Computed values

DFT (r2SCAN) run on NbCrPt6 (P-6m2) (remark: doubtful: two programs disagree under PBEsol) finished: mean NN distance = 2.780 Å, length of lattice vector a = 5.567 Å